Calculated properties

| compound | symmetry | system | method | remark | result |
|---|---|---|---|---|---|
| H/Si(001)-(2×1) | - | reaction SiCl4(g) + H* → SiCl3* + HCl(g) (exchange with a surface group; the two bonds swap partners) at a surface Si atom, 2.36 nm² surface cell | ωB97M-V//r2SCAN+rVV10 | not checked against measurements | binding energy before reaction (negative if bound) -0.38 eV; reaction energy after desorption of the gaseous product, relative to the separated reactants 0.41 eV; product-complex energy relative to the separated reactants (products adsorbed, not yet desorbed) 0.24 eV; desorption energy E_des (gaseous product) 0.17 eV |
| Ga-on-Hf substitutional defect near the amorphous HfO2/amorphous InGa3Zn2O8 heterointerface | - | 5.8 Å into the amorphous HfO2 from interface 2, at a site bonded to 7 O, Fermi level at the VBM of amorphous InGa3Zn2O8, against α-Ga and hcp Hf | HISS | one site in one model; a hybrid's energy for a metal is a doubtful reference; not checked against measurements | formation energy for a defect charge of +1 5.60 eV; formation energy for a defect charge of 0 8.07 eV |
| Ni | Fm-3m | in tension along [211], other stresses relaxed | DFT (PBEsol) | past the first instability in PBEsol | total magnetic moment of the 1-atom cell at a tensile strain of 10% 0.63 μB; total magnetic moment of the 1-atom cell at a tensile strain of 12.5% 0.63 μB; total magnetic moment of the 1-atom cell at a tensile strain of 15% 0.63 μB; total magnetic moment of the 1-atom cell at a tensile strain of 17.5% 0.62 μB; total magnetic moment of the 1-atom cell at a tensile strain of 20% 0.62 μB; total magnetic moment of the 1-atom cell at a tensile strain of 22.5% 0.61 μB |
| an extra Ar atom in amorphous TiN | - | in one cell, at the most stable site, with nearby atoms Ti 2.44, Ti 2.61, Ti 2.64, N 2.69 Å away, without zero-point energy | PBEsol on rescaled r2SCAN geometries | not checked against measurements; the glass itself settled at a site, which makes this unsure; a most stable site has a host atom moved to another place, and a lower one may have been missed; a learned potential made the glass | insertion energy at the most favourable site per atom, with respect to Ar gas 1.99 eV |
| InP | - | rhenium incorporated on the indium sublattice (Re_In), M_tot = 1 μ_B at q = +1, M_tot = 0 μ_B at q = 0 | HSE06 hybrid DFT | such barriers missed their lab check, and real ones can be far lower | electron capture barrier Eb (classical, CCD, initial charge state q = +1) 1.07 eV; nonradiative electron capture barrier in the Marcus approximation, charge state +1 before capture 1.20 eV; non-radiative hole-capture barrier by Marcus theory, starting from charge state 0 0.54 eV |
| zinc-blende GaP | F-43m | O on P's site next to Zn on Ga's site, charge 0, atom: P with 1 Zn at 2.29 Å and 3 Ga at 2.34 to 2.36 Å, 2.3 Å from the defect | r2SCAN meta-GGA | - | ground-state partial charge on phosphorus from Bader analysis -0.81 e; Bader charge difference Δq of P (defective minus pristine crystal) -0.01 e |
| amorphous In-Ga-Zn oxide (In:Ga:Zn = 1:1:4) | - | Zn atom (bonded to 4 O; to 5 O without the defect; 2.70 Å from the defect) at interstitial H (charge -1; as a hydroxyl; nearest metals Zn at 2.3 Å, Zn at 2.7 Å, Zn at 2.7 Å, Ga at 2.8 Å and In at 2.8 Å) | r2SCAN meta-GGA | not checked against measurements; a learned potential made the glass; metals trap two of the electrons, and in HSE06 such forms are almost never as stable as charge +1; includes a lasting rearrangement of the glass; without the cell's charged background, about 0.2 eV higher per unit of positive charge; with the core hole its sign may differ | Zn 1s binding energy shift in the initial-state approximation, relative to the Zn mean in the pristine film 0.42 eV; change in the atom's initial-state Zn 1s binding energy on introducing the defect 0.65 eV |
| GaAlSb2 | P-4m2 | nickel incorporated on the gallium sublattice (Ni_Ga), alloy with ordered site occupancies | HSE06 hybrid DFT | - | dNN(Ni–Sb) at q = 0 2.55 Å; magnitude of the Ni displacement from its lattice site for defect charge 0 0.12 Å; dNN(Ni–Sb) at q = -1 2.57 Å; magnitude of the Ni displacement from its lattice site for defect charge -1 0.13 Å; dNN(Ni–Sb) at q = -2 2.53 Å; magnitude of the Ni displacement from its lattice site for defect charge -2 0.08 Å |
| gas-phase dissociation CoMe(CO)3 → CoMe(CO)2 + CO | - | - | CCSD(T)//ωB97X-D3(BJ) | not checked against measurements; some of this molecule's thresholds have a large triples correction; a ground state's spin is unsure | bond dissociation energy at 0 K 1.63 eV |
| SiO2(101) (α-cristobalite, 4.9 single silanols/nm²) | - | band of the O-H stretch of weakly hydrogen-bonded OH bonded to Si (the 3rd highest in wavenumber of 3 such; one mode per cell) at the reacting site after the step Zr-O-H* + HfCl4 → Zr-O-HfCl3* + HCl (earlier: ZrCl4 binds at O-H and loses Cl as HCl, then H2O replaces the grafted group's Cl with OH, releasing HCl (three times)), cell area 1.6 nm² | DFT (PBEsol) | such values missed their lab check in r2SCAN+rVV10; the product may have lower forms | harmonic frequency 3392 cm-1 |
| the transition state of the gas-phase reaction HfCp2Cl2 + Si(NH2)4 → Hf(NH2)Cp2Cl + SiCl(NH2)3 | - | singlet path; second reactant: a molecular model of an amino group; surface modeled: silicon nitride | ωB97X-D3(BJ) | - | Si···Cl separation in the nascent bond 2.12 Å; MBO of the forming Si–Cl bond 0.92 |
| Ir(111) surface with a 1/4 ML (2×2) oxygen overlayer in fcc hollow sites | - | Cl atom (bonded to Ta; Cl-Ta 2.28 Å; one of 2 alike) of intact adsorbed TaCl5, surface concentration Γ = 0.98 nm⁻² | RPBE ΔSCF on r2SCAN+rVV10 geometries | not checked against measurements; at best metastable, as a reacted form is lower; a bond of the surface opens | ΔEB(Cl 2p3/2) + Φ(adsorbate-free surface), relative to the average over 5 Cl bonded to Ta in gaseous TaCl5 -2.12 eV |
| 4H-SiC | - | scandium-phosphorus pair (Sc_Si–P_Si), 4H polytype, charge +1, spin 1/2, on the quasi-cubic site of Si and the quasi-cubic site of Si, about C1 symmetry, nucleus: P with 4 C at 1.75 to 1.83 Å, part of the defect, 5.14 Å from the atom with the most spin | HSE06 hybrid DFT | the isotropic part lacks core polarization | ³¹P isotropic hyperfine interaction a_iso 1.37 MHz; axial hyperfine parameter b of phosphorus-31 (with A∥ = a + 2b) 0.31 MHz |
| GaAs(110) slab, initially bare, with Br surface coverage of 11.8 atoms per square nanometre | - | 1.35 nm² surface cell | r2SCAN+rVV10 | a rebuilt layer, which a real surface needn't reach | Q_Bader (mean, before modification) of surface Ga that ends up bonded to 1 added Br 0.72 e; Q_Bader (mean, after modification) of surface Ga bonded to 1 added Br 0.82 e; initial mean bond distance to back-bonded As neighbors, intact bonds, for surface Ga that takes up 1 added Br 2.451 Å; dbb(Ga–As), mean over intact back bonds, after modification, surface Ga bonded to 1 added Br 2.442 Å |
| non-crystalline Ga-Zn oxide of metal composition Ga:Zn = 5:1 | - | O atom (neighbours Ga at 1.84 Å (which has 4 O), Ga at 1.93 Å (5 O), Zn at 1.97 Å (4 O)), sample 4, generated by quenching, no defect introduced | LAK ΔSCF on r2SCAN geometries | not checked against measurements; a learned potential made the glass | core-electron binding energy shift ΔCEBE of O 1s from the O mean in the defect-free film -0.31 eV |
| layered hexagonal (held flat) GaN with Be on 16.7% of the cation sites and Ti on 16.7% of the cation sites | - | stress-free, one quasi-random Ga32Be8Ti8N48 cell | r2SCAN meta-GGA | not checked against measurements | unit-cell edge length a 3.252 Å; unit-cell edge c 4.683 Å |
| WOCl4 adsorbed on Si-terminated tetragonal WSi2(112) precovered with 3.2 N(CH3)2 per nm² | - | surface cell area 1.24 nm² | r2SCAN+rVV10//rev-vdW-DF2 | the same calculation in rev-vdW-DF2 missed its lab check on clean surfaces | chemisorption or physisorption energy (negative if bound) -2.44 eV |
| single Sb atom adsorbed on Al(100) | - | - | transition-state theory on r2SCAN+rVV10 | this method missed its lab check on barriers | per-path rate constant for hopping in the lowest-barrier direction at 25 °C 0.29 s⁻¹; per-path rate constant for hopping in the lowest-barrier direction at 100 °C 110 s⁻¹; per-path rate constant for hopping in the lowest-barrier direction at 250 °C 95000 s⁻¹; per-path rate constant for hopping in the lowest-barrier direction at 400 °C 4e+06 s⁻¹ |
| amorphous Ga-Zn oxide (Ga:Zn = 1:5) | - | hydroxyl's O at interstitial H (charge +1) | r2SCAN with half a core hole | such values missed their lab check; a learned potential made the glass; some sites include a lasting rearrangement of the glass | ⟨ΔE_centroid⟩ (O K-edge XAS, same atom with defect minus without, mean over 28 sites) 1.31 eV; shift in the centre of gravity of the O K-edge absorption with respect to the same atom in the absence of the defect, minimum across 28 sites 0.97 eV; defect-induced shift of the O K-edge XAS centroid for the same atom (highest of 28 sites) 1.87 eV; standard deviation (1σ) of the O K-edge absorption centroid shift over 28 sites 0.21 eV; O K-edge absorption centroid shift relative to the same atom without the defect, averaged over the 5 sites coordinated by 1 Ga and 2 Zn 1.28 eV; O K-edge NEXAFS centroid shift from the defect-free reference at the same atom, averaged over 19 sites with 3 Zn nearest neighbors 1.29 eV |
| AlN | - | zirconium-scandium pair (Zr_Al–Sc_Al), charge -1, spin 1, about Cs symmetry, nucleus: Sc with 4 N at 2.07 to 2.13 Å, part of the defect, 2.79 Å from the atom with the most spin | DD-PBE0 on HSE06 geometries | transition-metal guests' couplings missed their lab check; the orbital term is left out, and may be large | isotropic ⁴⁵Sc hyperfine coupling constant A_iso 0.43 MHz; ⁴⁵Sc dipolar hyperfine coupling constant T (A∥ = a_iso + 2T) 7.29 MHz |
| non-crystalline In-Ga oxide of metal composition In:Ga = 1:2 | - | Ga atom (bonded to 5 O; 2.69 Å from the defect) at interstitial H (charge +1; as a hydroxyl; nearest metals Ga at 2.5 Å, Ga at 2.7 Å, Ga at 2.7 Å, In at 2.7 Å and Ga at 3.3 Å) | r2SCAN meta-GGA | such values missed their lab check; a learned potential made the glass | ⁷¹Ga quadrupole coupling C_Q (eQV_zz/h) 30.0 MHz; electric field gradient asymmetry parameter 0.48 |
| complex of hydrogen with silicon-site nitrogen close to where Si4O5N2 meets (001)-oriented Si | - | z = 7.3 Å into Si, with z = 0 at interface 1 | HSE06 hybrid DFT | one site in one model | total spin moment in charge state +2 0.00 μB |
| non-crystalline In-Ga oxide of metal composition In:Ga = 1:5 | - | In atom (bonded to 5 O; to 6 O without the defect; 3.06 Å from the defect) at an O vacancy with two H 3.9 and 4.1 Å away (charge 0; as two H on metals; the missing O was bonded to 3 Ga; the metals nearest to the vacant site are Ga at 2.1 Å, Ga at 2.1 Å, Ga at 2.8 Å, Ga at 2.9 Å and Ga at 2.9 Å) | LAK on r2SCAN geometries | such values missed their lab check, which had only other elements; a learned potential made the glass; includes a lasting rearrangement of the glass; the sign means little, as η is near 1 | C_Q(¹¹⁵In) -173 MHz |
| aqueous [Ge(C7H5O3)(OH)3(H2O)] complex | - | trigonal bipyramidal, singlet, ligand bound by 1 carboxyl O, protonated at phenolic O; ligand, in any protonation state: salicylate | ωB97M-V/SMD//B3LYP-D4 with no outer waters | - | WBI of the Ge–O bond to the ligand's carboxyl group 0.52; minimum Ge–OH Wiberg bond order 0.77; maximum germanium–hydroxide bond order (Wiberg) 0.78; WBI(Ge–OH₂) 0.29 |
| C49-TiSi2(021), Si-terminated, with one Si at 0.3 Å depth replaced by Ni | - | cell axes ordered a < c < b | BEEF-vdW on rescaled rev-vdW-DF2 geometries | the same calculation in rev-vdW-DF2 missed its lab check on pure metals; the real surface would probably be partly covered by its own adatoms | E_sub (Ni replacing Si, vs. solid Si and FM solid Ni) 0.18 eV; energy change on moving the impurity to this site from an equivalent site 5.1 Å below the surface 0.04 eV |
| Si-Ge bond oxidation in SiGe (modeled as a Si(OH)3-Ge(GeH3)3 cluster) by peracetic acid (PAA) in aqueous solution | - | 1 M etchant, +3 explicit H2O, multi-step oxidation | PBE0-D3(BJ)/SMD//B3LYP-D4 | this method missed its lab check; the change with temperature is unreliable; ωB97M-V's barriers for Ge and SiGe are far above those from measured etch rates | log10 of the per-bond transition state theory rate in s⁻¹ at 80 °C in 1 M etchant 1.2 |
| a free-standing (011) film of 8 cation layers cut from monoclinic (P21/c) Hf0.5Zr0.5O2 | - | Hf and Zr in alternate planes, with 1 HCl taken up on each face per 38 Å² cell | r2SCAN+rVV10 | not checked against measurements; sensitive to the arrangement of H | average bond length in cation layer 1 from the surface with the higher vacuum level 2.137 Å; average bond length in cation layer 2 from the surface with the higher vacuum level 2.132 Å; average bond length in cation layer 3 from the surface with the higher vacuum level 2.131 Å; average bond length in cation layer 4 from the surface with the higher vacuum level 2.131 Å; average bond length in cation layer 5 from the surface with the higher vacuum level 2.131 Å; average bond length in cation layer 6 from the surface with the higher vacuum level 2.130 Å |
| α-Al2O3 | - | tellurium incorporated on the oxygen sublattice (Te_O), overall spin moment 1 μB when the defect charge is +5, 0 μB when it is +4, metastable arrangement when it is +4 | DD-r2SCAN | it has rearranged away from the named sites; an unsure charge correction; such barriers missed their lab check, and real ones can be far lower | classical hole capture barrier at charge +4 from the configuration coordinate diagram 0.49 eV; non-radiative hole-capture barrier by Marcus theory, starting from charge state +4 0.44 eV |
| OsAl | Pm-3m | W migration by the vacancy mechanism, starting from W on Os's site and a vacancy of Os, whose lowest pair has W moved to Al's site | RPBE on r2SCAN geometries | not checked against measurements; an upper bound; activation energies built on it missed their lab check | Em (3D) 3.26 eV; E_saddle,max (solute hops) − E_min (solute–vacancy pair) 2.30 eV |
| polar orthorhombic (Pca21) HfO2 with La on 12.5% of the cation sites and compensating vacancies on 3.12% of the O sites | - | (001) film at 0% biaxial strain, one quasi-random Hf28La4O62 cell, lowest unconstrained path found for polarization reversal in 32 formula units | HSE06 on r2SCAN+rVV10 geometries | not checked against measurements | polarization reversal barrier 77.4 meV per formula unit |
| monocation [Fe(C4H5O6)(H2O)4]⁺ in water solution | - | octahedral, quintet, ligand bound by 1 alcohol OH and 1 carboxyl O, protonated at alcohol O, carboxyl O and coordinated alcohol O; ligand, in any protonation state: L-tartrate | ωB97M-V/SMD//B3LYP-D4 with no outer waters | - | HOMO eigenvalue -8.676 eV; lowest unoccupied molecular orbital (LUMO) energy (state may be diffuse) 0.424 eV; continuum solvation free energy ΔG_solv -457.7 kJ/mol; electric dipole moment with respect to the center of mass 19.75 D |
| Si2N2O in non-crystalline form | - | reaction Si-N + H2S → Si-SH + H-N of one molecule with one Si-N bond, at one 1.69 Å bond picked as typical, with the attacked Si bonded to 3 N and 1 O, and the leaving N to 3 Si at angles of 121° and 139° to the bond, at the transition state | r2SCAN+rVV10 | a learned potential made the glass; other bonds change too; the attacked bond doesn't fully break | Bader charge on Si at the site of attack 3.05 e; QTAIM charge of the leaving N atom -2.21 e; Bader charge of the molecule-derived S -0.58 e; Bader effective charge of the H atom that undergoes transfer 0.32 e |